Calculated properties

PBE0-D3(BJ) predicts that the gas-phase reaction HfCpEt3 → HfCpEt2 + Et has an interatomic distance from hafnium to the carbon atom of the leaving ligand in the reactant of 2.221 angstrom, a total Wiberg-Mayer bond index to the leaving ligand of 0.82, a relaxed bond force constant k$_{relaxed}$ for the bond that dissociates of 177 N/m, a q$_{Bader}$(LG), reactant (LG = leaving group) of -0.57 e and a ΔE$_{elec}$ for dissociation into unrelaxed fragments of 358 kJ/mol.